{"compound": "Hf4N2O5", "space_group": "I4cm", "method": "r2SCAN", "lowest q = 0 optical phonon frequency ν_opt (minus sign if imaginary) [cm^-1]": 99.36}
{"compound": "tetragonal MoCu2Te4", "space_group": "I-42m", "method": "LDA", "computed smallest direct gap [eV]": 0.446}